Calculated properties

orthorhombic LiMgN, (001) surface, film thickness 12.5 Å
functional: PBEsol
VBM depth below vacuum: 2.87 eV

InI [Cmcm], (010) surface, 6.2 Å film
functional: r2SCAN
E_vac − E_CBM: 2.51 eV

InAlS3 [P63/mmc], (10-10) surface, film thickness 10.2 Å
functional: PBEsol
VBM depth below vacuum: 5.65 eV

Sc2Ta2Al3 [Cmmm], neutral Ta on the Sc site (TaSc), pure-element reservoirs, 28-atom supercell
functional: PBE
remark: doubtful: it includes the strain energy of another functional's geometry
formation enthalpy: 0.36 eV

Cu3Ga [P63/mmc], (0001) surface, film thickness 6.4 Å
functional: revPBE+D3(BJ)
density of states N(E) averaged over approximately EF ± 0.2 eV: 0.433 states/eV per atom

GaAlPAs [P3m1], (11-20) surface, film thickness 9.8 Å
functional: PBEsol
surface energy: 0.73 J/m^2

ZrScAg6 [P-6m2]
functional: MACE-MPA-0 (machine-learned potential)
incompressibility: 85 GPa

PdPt3Ge2Si2 [Cc]
functional: PET-OMAD-S (machine-learned potential)
incompressibility: 167 GPa